Calculated properties

Cs4PdPtH4 (space group Cmmm) | DFT (PBEsol) | longitudinal sound speed in the polycrystalline material: 1.956 km/s | polycrystalline transverse sound velocity: 0.916 km/s | Debye temperature from elastic constants: 104.7 K
Co2AgAl (space group P3m1) | DFT (PBEsol) | longitudinal sound speed in the polycrystalline material: 5.349 km/s | polycrystalline transverse sound velocity: 2.662 km/s | Debye temperature from elastic constants: 377.5 K